formula & case & functional & remark & result \\
\hline
Fe interstitial inside the layer of free-standing monolayer 2H-MoSe$_2$ & - & r2SCAN+rVV10 & the same atoms are lower as another defect; not checked against measurements & binding energy of the free neutral atom to the sheet (positive if bound) 1.41 eV \\
($\bar{1}$11) face of bare monoclinic HfO$_2$ & ordered monolayer of the sulfonic acid C8H18O3S (R-SO3H → RSO3* + H*, R = octyl, H* on a surface anion) & optB88-vdW on rev-vdW-DF2 geometries & this kind of calculation missed its lab check & packing density with the lowest energy per molecule (out of 2.29 and 4.58) 2.29 molecules/nm² \\